DFT results

Within PBEsol, Si: silicon with 2 C and 1 H added, and 2 Si removed, in charge state +1, structure 10fa51 is found to have an energy change from the start of 0.15 eV.